{"compound": "elementary step SiH3* + * → SiH2* + H* on Mo(110)", "method": "RPBE//rev-vdW-DF2", "remark": "not checked against measurements", "ΔrE for separately adsorbed species [eV]": -0.38}
{"compound": "clean Ru(0001) surface", "system": "reaction RuCpEt(CO)2 → Ru(C5H5)Et(CO)* + CO* (RuCpEt(CO)2 = dicarbonyl(cyclopentadienyl)(ethyl)ruthenium) at a full inhibitor layer of bis(dimethylamino)dimethylsilane (bound by SiMe2(NMe2)2 → SiC6H17N2* + ½ H2; 1.9 per nm²), surface cell area 1.57 nm²", "method": "r2SCAN+rVV10", "remark": "not checked against measurements; the inhibitors move aside, over an unknown barrier", "energy of the adsorbed products relative to the separated reactants [eV]": -0.79}
{"compound": "reaction Ta(HI)N* → TaN* + HI* on N-terminated ε-TaN(10-11)", "method": "rev-vdW-DF2", "remark": "this method puts whole depositions too far uphill", "ΔrE for separately adsorbed species [eV]": -0.34}
{"compound": "CH2CCCCH2* → CH2CC* + CH2C* step on the ScSi(010) slab with Sc and Si in its terminating layer (bulk axis order c < a < b)", "method": "RPBE//rev-vdW-DF2", "remark": "not checked against measurements", "ΔrE for separately adsorbed species [eV]": 0.38}
{"compound": "amorphous Al2O3 with 7.2×10¹⁴ OH/cm²", "system": "reaction O-H* + WOCl4 → O-WOCl3* + HCl, surface cell area 1.11 nm²", "method": "optB88-vdW//r2SCAN+rVV10", "remark": "not checked against measurements; one patch of a glass that a learned potential made; other bonds change too; the slab has a lower form", "energy of the adsorbed products relative to the separated reactants [eV]": -1.73, "energy of the separated products relative to the separated reactants [eV]": -1.20, "E_des of the gaseous product [eV]": 0.53}
{"compound": "reaction Co(tmeda)Cl2* + Si* → Co(tmeda)Cl* + SiCl* on Co/Si-terminated CoSi(100)", "system": "tmeda: tetramethylethylenediamine", "method": "optB88-vdW//rev-vdW-DF2", "remark": "this method puts whole depositions too far uphill", "ΔrE for separately adsorbed species [eV]": 0.22}
{"compound": "Ti(C2H4)Cl3(a) → TiCl3(a) + C2H4(a) at the Al-terminated Al3Ti(110) surface", "method": "r2SCAN+rVV10//rev-vdW-DF2", "remark": "this method puts whole depositions too far uphill; may include the slab's own magnetism", "ΔrE for separately adsorbed species [eV]": 0.49}
{"compound": "amorphous TiO2 with 4.1 OH per nm²", "system": "reaction O-H* + MoO2Cl2 → O-MoO2Cl* + HCl at a full inhibitor layer of 3-hexyne (bound by hexyne + H* → C6H11*; 2.7 per nm²), less one molecule per cell,, 1.46 nm² cell", "method": "optB88-vdW//r2SCAN+rVV10", "remark": "not checked against measurements; one patch of a glass that a learned potential made", "energy of the adsorbed products relative to the separated reactants [eV]": -0.95}
{"compound": "methylated a-SiO2 slab modeling SiOCH, bearing 2.8 Si-CH3 groups and 1.4 OH groups per nm²", "system": "reaction OH* + benzotriazole → C6H4N3* + H2O, surface cell area 1.45 nm²", "method": "rev-vdW-DF2//r2SCAN+rVV10", "remark": "not checked against measurements; one patch of a glass that a learned potential made; the slab may have a lower form", "energy of the adsorbed products relative to the separated reactants [eV]": 0.06, "energy of the separated products relative to the separated reactants [eV]": 0.31, "E_des of the gaseous product [eV]": 0.25}
{"compound": "the reaction Ti(CH2)(CH3)* → Ti(CH3)* + CH2* on N/Ti-terminated TiN(100)", "method": "rev-vdW-DF2", "remark": "this method puts whole depositions too far uphill", "ΔrE for separately adsorbed species [eV]": 1.90}
{"compound": "adsorbate-free Si(001)-(2×1)", "system": "reaction SiHCl(g) → SiHCl* (addition to dangling bonds; the Si atom bridges the two sites) at the two atoms of one dimer (bare Ge and bare Ge), 2.36 nm² supercell", "method": "RPBE//r2SCAN+rVV10", "remark": "not checked against measurements", "energy change on going from the separated reactants to the product [eV]": -1.84}
{"compound": "the reaction H2O* + Cl* → HCl* + OH* on Rh(111) precovered with 6.0 Cl per nm²", "system": "1.01 nm² cell", "method": "r2SCAN+rVV10//rev-vdW-DF2", "remark": "not checked against measurements; the slab's lower magnetic state isn't used", "ΔrE for separately adsorbed species [eV]": 1.36}
{"compound": "dissociation of adsorbed SiN into adsorbed N and Si on Al/Rh-terminated RhAl(110)", "method": "optB88-vdW//rev-vdW-DF2", "remark": "not checked against measurements", "ΔrE for separately adsorbed species [eV]": 0.54}
{"compound": "Hf(NH)I4(a) → Hf(NH)I3(a) + I(a) on HfN(100)-Hf/N", "method": "r2SCAN+rVV10//rev-vdW-DF2", "remark": "this method puts whole depositions too far uphill; the program warned about an electronic state", "ΔrE for separately adsorbed species [eV]": -1.05}
{"compound": "the reaction CH3N(CH3)CH2C(CH3)O* → CH3N(CH3)CH2C(CH2)O* + H* on Cu(111)", "method": "optB88-vdW//rev-vdW-DF2", "remark": "not checked against measurements", "ΔrE for separately adsorbed species [eV]": 0.30}
{"compound": "cleavage of oxygen from surface-bound WOI4, with WI4 and O both staying adsorbed, on tetragonal WSi2(112) terminated by silicon", "method": "optB88-vdW//rev-vdW-DF2", "remark": "this method puts whole depositions too far uphill; the surface itself rearranges", "ΔrE for separately adsorbed species [eV]": -0.16}
{"compound": "cleavage of chlorine from surface-bound SiCl2N(CH3)2, with SiClN(CH3)2 and Cl both staying adsorbed, on tetragonal MoSi2(112) terminated by silicon", "method": "r2SCAN+rVV10//rev-vdW-DF2", "remark": "not checked against measurements", "ΔrE for separately adsorbed species [eV]": -0.10}
{"compound": "elementary step *MoO → *Mo + *O on the Si-terminated (110) surface of Mo5Si3", "method": "optB88-vdW//rev-vdW-DF2", "remark": "this method puts whole depositions too far uphill", "ΔrE for separately adsorbed species [eV]": 0.20}
{"compound": "the reaction HCN* → CH* + N* on Co(0001)", "method": "RPBE//rev-vdW-DF2", "remark": "not checked against measurements", "ΔrE for separately adsorbed species [eV]": 0.16}
{"compound": "splitting of chemisorbed SiCl3F into adsorbed SiCl3 and a fluorine adatom on Si-terminated NbSi2(10-12)", "method": "r2SCAN+rVV10//rev-vdW-DF2", "remark": "not checked against measurements", "ΔrE for separately adsorbed species [eV]": -0.44}
{"compound": "Ni(CH3C(O)CHC(CH2)O)(acac)* → Ni(acac)* + CH3C(O)CHC(CH2)O* on the Ni(111) surface", "system": "acac: acetylacetonate", "method": "RPBE//rev-vdW-DF2", "remark": "this method puts whole depositions too far uphill", "ΔrE for separately adsorbed species [eV]": -0.55}
{"compound": "CH2N_ad → HCN_ad + H_ad on Al-terminated γ-TiAl (110)", "method": "r2SCAN+rVV10//rev-vdW-DF2", "remark": "not checked against measurements; the slab's lower magnetic state isn't used", "ΔrE for separately adsorbed species [eV]": -0.18}
{"compound": "dissociation of Ir(acac)2* into Ir(CH3C(O)CC(CH3)O)(acac)* and H* on the Ir(211) surface", "system": "acac: acetylacetonate", "method": "RPBE//rev-vdW-DF2", "remark": "this method puts whole depositions too far uphill", "ΔrE for separately adsorbed species [eV]": -0.69}
{"compound": "the reaction C2H2* → 2 CH* on Pt(111)", "method": "rev-vdW-DF2", "remark": "not checked against measurements", "ΔrE for separately adsorbed species [eV]": -0.65}
{"compound": "amorphous SiOₓ with x = 1.75 (modelled as Si40O70)", "system": "reaction Si-O + HF → Si-F + H-O of one molecule with one Si-O bond, lowest found in a search over such bonds", "method": "r2SCAN on r2SCAN+rVV10 geometries", "remark": "the same calculation in r2SCAN+rVV10 missed its lab check on reaction energies; the glass is a bond-switching model", "E(product) − E(empty glass) − E(free molecule) [eV]": -0.88}
{"compound": "the reaction HCO* → CO* + H* on Si-terminated CoSi2(111)", "method": "rev-vdW-DF2", "remark": "not checked against measurements", "ΔrE for separately adsorbed species [eV]": -0.56}
{"compound": "IrF2_ads + H_ads → IrF_ads + HF_ads over IrSi(011) with Si termination (cell axes b < a < c)", "method": "optB88-vdW//rev-vdW-DF2", "remark": "this method puts whole depositions too far uphill", "ΔrE for separately adsorbed species [eV]": -0.50}
{"compound": "the reaction Co(tmeda)Cl* → CoCl* + tmeda* on Al/Co-terminated CoAl(110)", "system": "tmeda: tetramethylethylenediamine", "method": "r2SCAN+rVV10//rev-vdW-DF2", "remark": "this method puts whole depositions too far uphill; the energy of spin polarization is rev-vdW-DF2's; the program warned about an electronic state; the slab's lower magnetic state isn't used", "ΔrE for separately adsorbed species [eV]": 0.60}
{"compound": "hydrogenated amorphous carbon (a-C:H) with 36% H (modelled as C96H54)", "system": "reaction C=C + HF → C(F)-CH of one molecule with one C=C bond, lowest found in a search over such bonds", "method": "PBE0-D3(BJ) on r2SCAN+rVV10 geometries", "remark": "the same calculation in r2SCAN+rVV10 missed its lab check on reaction energies; the glass is a bond-switching model", "E(product) − E(empty glass) − E(free molecule) [eV]": -1.29}
{"compound": "amorphous HfO2 with 6.7 OH per nm²", "system": "reaction O-[C5H13O2Si]* + Hf(OtBu)4 → O-Hf(OtBu)3* + [C5H13O2Si]OtBu* (Hf(OtBu)4 = tetrakis(tert-butoxo)hafnium) at a full inhibitor layer of trimethoxy(propyl)silane (bound by Si(nPr)(OMe)3 + H* → SiC5H13O2* + CH4O; 2.5 per nm²), less one molecule per cell,, 1.19 nm² cell", "method": "rev-vdW-DF2//r2SCAN+rVV10", "remark": "not checked against measurements; one patch of a glass that a learned potential made", "energy of the adsorbed products relative to the separated reactants [eV]": 0.97}
{"compound": "CHNH2_ad → CNH2_ad + H_ad on PtSi (011) (Si-terminated, axes b < a < c)", "method": "r2SCAN+rVV10//rev-vdW-DF2", "remark": "not checked against measurements; the surface itself rearranges", "ΔrE for separately adsorbed species [eV]": 0.29}
{"compound": "clean p(2×2)-reconstructed Si(100) surface with asymmetric dimers", "system": "reaction PH2(tBu) → PH(tBu)* + H* (PH2(tBu) = (tert-butyl)phosphine), surface cell area 1.18 nm²", "method": "HSE06-D3(BJ)//r2SCAN+rVV10", "remark": "not checked against measurements", "reaction energy from the separated reactants to the adsorbed products, with the surface annealed [eV]": -2.40}